DFT results

formula & symmetry & functional & remark & relative total energy (Cmmm phase taken as zero) [meV atom⁻¹] \\
\hline
U3O8 & Cmcm, #63 & MACE-MPA-0 (machine-learned potential) & - & 4.60 \\
CuPt-ordered InGaAs2 & R3m & DFT-LDA & doubtful: it includes the strain energy of another functional's geometry & -401.5 \\
VW & Pm-3m, #221 & RPA@r²SCAN & - & 19.58 \\